Within DFT (r2SCAN), the La4NiAl (3 1 1) surface in No. 216 is found to have a surface formation energy of 0.9 J/m^2. the CaLa3Hf2Ru2O12 (0 0 1) surface in No. 1 was studied in DFT (r2SCAN), where its surface formation energy equals 1.3 J/m^2.